DFT results

Within r²SCAN, In₂Ti₅ (No. 12) is found to have an elastic constant C46 of -8.1 GPa.
Within r²SCAN, Y5Rh4Sn (P4/mmm) is found to have an optical reflectivity R at 450 nm of 41 %, an optical reflectivity R at 550 nm of 45 %, an optical reflectivity R at 633 nm of 52 % and an optical reflectivity R at 650 nm of 54 %.
O₂Pa₂S₂Se (No. 166) was studied in r2SCAN+rVV10, where its m* of holes parallel to the (001) plane equals 0.49 m_0 and its m_h* (∥ c) equals 9.1 m_0.
Within r²SCAN, H₃NaPd (No. 221) is found to have an absorptive part of the interband relative permittivity at 3 eV of 2.1 and an absorptive part of the interband relative permittivity at 5 eV of 1.2.
Within r²SCAN, BiSnTi₆ (No. 38) is found to have an electronic density of states at the Fermi level N(E_F) of 0.57 per eV per atom.
Within r²SCAN, AuBaPd (No. 187) is found to have an average QTAIM charge of Ba of 1.35 e, an average QTAIM charge of Pd of -0.59 e and an average QTAIM charge of Au of -0.77 e.
Within r²SCAN, CuGa₃Mg₃ (No. 12) is found to have an average Bader volume of Mg of 7.0 Å3, an average Bader volume of Cu of 20.6 Å3 and an average Bader volume of Ga of 28.6 Å3.
Within r²SCAN, Pb₃Zr₅ (No. 193) is found to have an ω_p of 2.43 eV, a √⟨v_F²⟩ of 3.16 ×10⁵ m/s, an interconnect figure of merit ρλ of 29.0 ×10⁻¹⁶ Ω m², a ħω_p,min of 2.00 eV, a maximum plasma energy ħω_p of 3.12 eV and a resistivity scaling figure of merit ρλ for the best axis of 19.4 ×10⁻¹⁶ Ω m².
Ag₂As₂BaSr (No. 164) was studied in r2SCAN+rVV10, where its shear modulus of elasticity equals 36.0 GPa, its Young's modulus of elasticity equals 88.8 GPa, its Poisson's ratio σ equals 0.23, its crystal density equals 6.33 g/cm3, its K equals 53.0 GPa and its elastic anisotropy (universal index) equals 0.38.
Within r²SCAN, In₆O₁₂RaSr₂ (No. 174) is found to have a bandgap (r2SCAN, SOC not included) of 2.50 eV.
Within r²SCAN, GeKNaO₃ (No. 33) is found to have an electron DOS effective mass of 0.44 m_0, a N_C (300 K) of 7.4e+18 cm⁻³, an energy difference between the first and second conduction bands of 1.16 eV, a hole effective mass of 6.3 m_0, a m_h* (DOS) of 12 m_0 and a N_v at 300 K of 1e+21 cm⁻³.
AlCu₈Ga₂ (No. 12) was studied in r²SCAN, where its PDOS(E_F) of copper 3d orbitals per eV per atom of Cu equals 0.092, its PDOS(E_F) of gallium 4s orbitals per eV per atom of Ga equals 0.067, its PDOS(E_F) of gallium 4p orbitals per eV per atom of Ga equals 0.40 and its PDOS(E_F) of aluminum 3p orbitals per eV per atom of Al equals 0.45.